| Crystal | Space group | Case | Method | Remark | Principal component of A(¹⁷O) with the smallest absolute value [MHz] | Intermediate-magnitude principal value of the ¹⁷O hyperfine tensor [MHz] | ¹⁷O A-tensor eigenvalue of largest magnitude [MHz] | Core contribution to the ¹⁷O Fermi contact term [MHz] |
|---|---|---|---|---|---|---|---|---|
| cubic yttrium(III) oxide | Ia-3, no. 206 | Al_{Y}-V_{O}, charge -1, spin 1/2, on the Y site with 6 O at a mean 2.28 Å, about C1 symmetry, nucleus: O with 1 Al at 1.80 Å and 3 Y at 2.30 to 2.39 Å, 4.39 Å from the atom with the most spin | HSE06 | - | -9.52 | -11.2 | -22.2 | 2.19 |
| alpha-aluminium oxide | R-3c, no. 167 | Ca_{Al}-Ge_{Al}, charge -1, spin 1/2, about C3 symmetry, nucleus: O with 3 Al at 1.82 to 1.94 Å and 1 Ge at 2.05 Å, 2.05 Å from the atom with the most spin, mean of 3 alike | HSE06 | this charge is never the stable one | -110 | -111 | -167 | 13.6 |
| hafnium zirconate | Pc, no. 7 | Ga_{Hf}-Y_{Hf}, polar orthorhombic phase, Hf and Zr in alternate (001) planes, charge -1, spin 1/2, about C1 symmetry, nucleus: O with 1 Ga at 1.95 Å, 1 Zr at 2.27 Å and 1 Y at 2.52 Å, with the most spin | HSE06 | a lower, rearranged state exists | 55.2 | 56.4 | -261 | 91.0 |
| rutile germanium oxide | P4_2/mnm, no. 136 | Ga_{Ge}-Si_{Ge}, charge +1, spin 1, about Cs symmetry, nucleus: O with 2 Ge at 1.86 to 1.87 Å and 1 Ga at 1.93 Å, 2.7 Å from the atom with the most spin, mean of 2 alike | HSE06 | - | -0.01 | 1.69 | -6.00 | 2.22 |
| monoclinic ZrO2 | P21/c | Mg on Zr's site next to Y on Zr's site, charge 0, spin 1/2, about C1 symmetry, nucleus: O with 1 O at 1.32 Å, 1 Mg at 2.30 Å and 1 Zr at 2.32 Å, with the most spin | HSE06 | - | 39.0 | 42.5 | -207 | 67.8 |
| monoclinic hafnium dioxide | - | In_{Hf}-Ti_{Hf}, charge 0, spin 1/2, about C1 symmetry, nucleus: O with 3 Hf at 2.14 to 2.22 Å and 1 Ti at 2.27 Å, 2.85 Å from the atom with the most spin | HSE06 | a lower, rearranged state exists | -0.87 | -0.90 | -10.6 | 2.46 |
| anatase TiO2 | I41/amd | Cr on Ti's site, charge 0, spin 1, about C2v symmetry, nucleus: O with 1 Cr at 1.77 Å and 2 Ti at 2.04 Å, 1.77 Å from the atom with the most spin | HSE06 | - | 4.89 | -6.66 | 21.4 | -7.70 |
| tetragonal strontium titanium oxide | - | point defect Tc_{Ti}, charge +2, spin 1/2, about C1 symmetry, nucleus: O with 1 Tc at 1.88 Å, 1 Ti at 2.10 Å and 2 Sr at 2.75 to 2.76 Å, 1.88 Å from the atom with the most spin | HSE06 | some of the distortion may be the host's own | 9.45 | 10.8 | -37.8 | 12.2 |
| h-boron nitride | P6_3/mmc, no. 194 | Mg_{B}-O_{N}, at the measured lattice, charge +1, spin 1/2, about Cs symmetry, nucleus: O with 2 B at 1.41 Å and 1 Mg at 1.95 Å, part of the defect, 2.78 Å from the atom with the most spin | HSE06 | - | 4.86 | 5.30 | 5.92 | 0.03 |
| wurtzite ZnO | P63mc | Ag on Zn's site next to N on O's site, charge +3, spin 1/2, about Cs symmetry, nucleus: O with 3 Zn at 1.93 to 2.02 Å and 1 Ag at 2.00 Å, 3.11 Å from the atom with the most spin, mean of 2 alike | HSE06 | - | -4.47 | -4.83 | 17.8 | -6.68 |
| magnesium monoxide | - | Li_{Mg}-Na_{Mg}, charge 0, spin 1, about C2v symmetry, nucleus: O with 4 Mg at 2.03 to 2.15 Å and 1 Na at 2.27 Å, with the most spin, mean of 2 alike | HSE06 | HSE06, which gave the structure, may spread the hole too far | 37.4 | 37.5 | -126 | 45.6 |
| zircon-type hafnium(IV) silicate | - | La_{Hf}-V_{O}, charge -2, spin 1/2, about Cs symmetry, nucleus: O with 1 Si at 1.60 Å, 1 Hf at 2.06 Å and 1 La at 2.62 Å, 4.63 Å from the atom with the most spin | HSE06 | - | -6.60 | -6.66 | -9.00 | 0.40 |